Simulation summary

## W(110), with half a layer of O in threefold hollows (2×1) versus amorphous SiO2 with 4.1 OH per nm², initial uptake of tetrakis(ethylmethylamido)hafnium with no inhibitor, p_precursor = 10 Pa
transition-state theory on r2SCAN+rVV10 (no better than guessing on published processes) results
remark: this method missed its lab check on sticking probabilities; first steps on ideal surfaces, not a film's selectivity; one patch of a glass that a learned potential made; the slab has a lower form; this approach missed its lab check on selectivity; uptake on O-covered W may be too high; uptake on SiO2 may be too high
log10 of the uptake rate on O-covered W over that on SiO2 (150 °C): 0.0
log10 of the uptake rate on O-covered W over that on SiO2 (250 °C): 0.0
log10 of the uptake rate on O-covered W over that on SiO2 (350 °C): 0.0